Simulation summary

According to DFT (PBEsol), ReMnCaO$_8$ (space group Cm) (remark: doubtful: it includes the strain energy of another functional's geometry) has an energy of mixing from CaMn2O8 and CaRe2O8 in the P-3m1 structure of -1.085 meV/atom.